Simulation summary

Within r2SCAN-D4/SMD//B3LYP-D4, the wet-etch step in which HF and H3O⁺ in water jointly break the Si-O bond of the SiO2 cluster model Si(OSiH3)2F-OSiH3 (3 further explicit waters, etchant at 1 mol/L, its parts already together, associative path) (remark: this method missed its lab check) is found to have a relative free energy ΔG of the adduct INT3 at 25 °C with the separated reactants as reference of 54.3 kJ/mol.
OH⁻-mediated Si–O bond scission in the SiO2 model cluster SiF3-OSi(OH)3 in water (6 further explicit waters, etchant at 1 mol/L, associative path) was studied in LC-ωPBE-D3(BJ)/SMD//B3LYP-D4 (remark: this method missed its lab check), where its relative free energy ΔG of the adduct INT3 at 25 °C with the separated reactants as reference equals -64.9 kJ/mol, its ΔG for forming the fourth intermediate, an adduct, from the isolated reactants at 25 °C equals -36.0 kJ/mol, its Gibbs free energy at 25 °C of adduct intermediate Int5 referenced to the infinitely separated reactants equals -47.8 kJ/mol and its ΔG_PC relative to isolated reactants (T = 25 °C) equals -76.0 kJ/mol.